We ran r2SCAN+rVV10 on a single Hf adatom on Re(0001) and found that its dTS(ad–Re), shortest, lowest-barrier hop is 2.50 Å, its elevation above the unadsorbed surface's outermost atom at the activated state of the easiest hop is 2.03 Å, its net Bader charge at the saddle point of the lowest-energy hopping path is 1.01 e and its Hirshfeld spin moment (absolute value) of the diffusing adatom at the top of the lowest hopping barrier is 0.00 μ_B.